Calculated properties

| Crystal | Case | Method | Remark | Energy relative to AbBcBbA BaAcAaB stacking [meV per unit cell] | d_int (distance between the layers' facing atomic planes) [Å] |
|---|---|---|---|---|---|
| an antiparallel bilayer of WSi2N4 on MoSi2N4 in AbBcBbA AcCbCcA stacking | sites lettered from the bottom, anions in capitals, strained to a common lattice | optB86b-vdW | not checked against measurements; sensitive to the choice of valence shells | 75.04 | 3.446 |